r2SCAN+rVV10 with HSE06 band edges gives a trigonal La2O3(0001)/Sc2Si2O7(010) stack a valence-band edge of La2O3 above that of Sc2Si2O7 of 0.637 eV and a conduction-band edge of La2O3 above that of Sc2Si2O7 of -0.476 eV.
r2SCAN+rVV10 with HSE06 band edges predicts that a Zn2SnO4(011) [spinel (111)]/hexagonal MoTe2(0001) stack, lattice match 2 has a valence-band edge of Zn2SnO4 above that of MoTe2 of -2.59 eV and a conduction-band edge of Zn2SnO4 above that of MoTe2 of -0.987 eV.
r2SCAN+rVV10 with HSE06 band edges gives a BaSiN2(010)/YScO3(100) stack a valence-band edge of BaSiN2 above that of YScO3 of 3.17 eV and a conduction-band edge of BaSiN2 above that of YScO3 of 1.01 eV.
r2SCAN+rVV10 with HSE06 band edges predicts that a MoO3(100)/hexagonal MoS2(0001) stack has a valence-band edge of MoO3 above that of MoS2 of -2.30 eV and a conduction-band edge of MoO3 above that of MoS2 of -0.544 eV.
r2SCAN+rVV10 with HSE06 band edges predicts that an In2Si2O7(110)/cubic PbTiO3(100) stack has a valence-band edge of In2Si2O7 above that of PbTiO3 of -2.24 eV and a conduction-band edge of In2Si2O7 above that of PbTiO3 of -0.166 eV.
r2SCAN+rVV10 with HSE06 band edges predicts that a Li2Se(110)/Cu2CdGeTe4(110) stack, lattice match 2 has a valence-band edge of Li2Se above that of Cu2CdGeTe4 of -0.808 eV and a conduction-band edge of Li2Se above that of Cu2CdGeTe4 of 2.34 eV.
r2SCAN+rVV10 with HSE06 band edges gives a Sr3As4(110)/FeAs2(101) stack a valence-band edge of Sr3As4 above that of FeAs2 of -0.191 eV and a conduction-band edge of Sr3As4 above that of FeAs2 of -0.384 eV.
r2SCAN+rVV10 with HSE06 band edges predicts that an YTaO4(11-1)/SiC2N4(100) stack has a valence-band edge of YTaO4 above that of SiC2N4 of -1.10 eV and a conduction-band edge of YTaO4 above that of SiC2N4 of -1.03 eV.